Pb5SnSeS5 in Pm by DFT (LDA) (remark: doubtful: it includes the strain energy of another functional's geometry) -> formation energy referenced to the P2/m phases of Pb5SnS6 and Pb5SnSe6 7.115 meV/atom